First-principles data

Q: What does DFT-LDA give for tetragonal Zr₃Se₂ in I4/mmm, No. 139 (remark: without LO-TO splitting)?
A: The highest Γ-point phonon frequency is 248 1/cm.

Task: estimate the r2SCAN meta-GGA result for tetragonal CuAu₅Ga₂ in I4/mmm, No. 139.
Answer: electronic density of states near the Fermi level (within about 0.4 eV) 0.282 states/eV per atom and Γ-point frequency of the computational cell's topmost phonon branch 165.2 1/cm

Task: estimate the DFT-LDA result for hexagonal Cu₂Si in P6̄2m, No. 189.
Answer: E_f -0.03 eV per atom

Task: estimate the PET-MAD-S 1.6 (machine-learned potential) result for PtS in P42/m (-3% uniaxial strain along [110]) (remark: without LO-TO splitting).
Answer: highest Γ-point phonon frequency 440 1/cm